DFT results

Q: What does r²SCAN+U give for the (011̄2) Ba₂La₂CoTe₂O₁₂ surface (space group R3̄, no. 148) (terminated by LaO over O)?
A: The moment within spheres of topmost atoms (Co) is 2.50 μB.

Task: estimate the r²SCAN with HSE06 band edges result for Nb on Hf's site in HfV2O7 (space group Pa-3) (remark: further charges may be stable).
Answer: zero phonon line (hole capture at charge 0) 3.33 eV, relaxation energy (hole capture at charge 0) 0.77 eV, mean phonon energy (hole capture at charge 0) 100 meV, lower bound on the Huang Rhys factor (hole capture at charge 0) 7.7, classical barrier to nonradiative capture (hole capture at charge 0) 2.12 eV and emission peak if radiative (hole capture at charge 0) 2.56 eV

Q: What does r2SCAN meta-GGA give for the (100) NbRhIr₂ surface (space group P4/mmm, no. 123) (terminated by RhIr over NbIr)?
A: The work function is 4.70 eV.

Q: What does r2SCAN meta-GGA give for F on S's site next to P on S's site in 2H-MoS2 (space group P63/mmc)?
A: The lowest energy found relative to the nearest pair (charge 0, 4.44 Å apart) is -0.06 eV and the lowest energy found relative to the nearest pair (charge 0, 4.77 Å apart) is 0.28 eV.